We ran BEEF-vdW on φ-AgIn2 (space group I4/mcm) and found that its computed E_gap is 0.00 eV. Experimentally, it has a band gap of 0 eV (C16, a metal, no gap).

We ran vdW-DF3-opt2 on Sn2Ag3AuIn2Bi2 (space group P3m1) (remark: doubtful: it includes the strain energy of another functional's geometry) and found that its mixing enthalpy with respect to P3m1 SnAu2InBi and P3m1 SnAg2InBi is 90.14 meV per atom.

We ran DFT-HSE06 on a (0001) surface slab of TiZn3 (about 8 Å thick, with silver in place of the outermost zinc) and found that its workfunction is 4.62 eV.

We ran r2SCAN+SOC on a La substitutional on Ba in BaRh2Zn2 (space group No. 139) (1 out of 5) (remark: doubtful: it includes the strain energy of another functional's geometry) and found that its substitutional energy is -1.39 eV.

We ran BEEF-vdW on the (0001) surface of RhPt3Pd3 (space group R-3) (9.0 Å film) and found that its density of states within about 0.2 eV of the Fermi energy is 2.085 states/eV per atom.

When a Pb substitutional on Bi (5-fold site) in Ba2SrPd4Bi3 (space group No. 21) (1 out of 9) is calculated with DFT-PBEsol, the substitutional energy is 0.39 eV.

When a P substitutional on As in VPd5As (space group No. 123) (1 out of 4) is calculated with DFT-r2SCAN, the substitutional energy is -0.46 eV.

When the (101) surface of Ti3GaC (space group P4/mbm) (11.8 Å film) is calculated with DFT-PBEsol, the surface energy is 2.78 J/m^2.

When VPd5 (space group Cmmm) is calculated with PET-OMat-S (machine-learned potential), the enthalpy of formation is -0.23 eV per atom.

We ran SOGGA on Zn substituting for In in InSn2Br5 (space group Fmmm) (1 in 4) (remark: doubtful: it includes the strain energy of another functional's geometry) and found that its substitutional energy is 1.87 eV.

We ran HISS on Ag2ZnF5 (space group No. 63) and found that its computed E_gap is 0.00 eV.

We ran PET-MAD-S 1.6 (machine-learned potential) on V8Mo (space group No. 139) and found that its lowest q = 0 optical phonon frequency ν_opt (minus sign if imaginary) is 147.1 cm-1.

We ran DFT-HSE06 on the (010) surface of Ca3Ga2Ge4 (space group C2/m) (4.1 Å film) and found that its EA is 3.57 eV.

We ran DFT-PBEsol on Lu5Sc3C6 (space group No. 1) and found that its atomic volume is 14.4 Å³/atom.

We ran DFT-r2SCAN on Ir2Ni3Pt9Ag2 (space group No. 139) and found that its spin polarization P close to the Fermi level is -22.76 % and its largest local spin magnetic moment μ_spin is 0.979 μ_B.

We ran DFT (LDA) on Cd4SiGe3P4As4 (space group P1) (remark: doubtful: it includes the strain energy of another functional's geometry) and found that its mixing enthalpy with respect to Cc CdSiPAs and Cc CdGePAs is 0.416 meV per atom.